First-principles data

Within LAK on r2SCAN geometries, an In atom (bonded to 6 O; 2.69 Å from the defect) at interstitial H (charge -1; as a hydroxyl; nearest metals In at 2.5 Å, In at 2.7 Å, Zn at 2.7 Å, In at 2.7 Å and In at 2.9 Å) in amorphous InGaZnO4 of low density (5.53 g/cm³) (remark: such values missed their lab check, which had only other elements; a learned potential made the glass; metals trap two of the electrons, and in HSE06 such forms are almost never as stable as charge +1; includes a lasting rearrangement of the glass) is found to have a ¹¹⁵In C_Q of 148 MHz.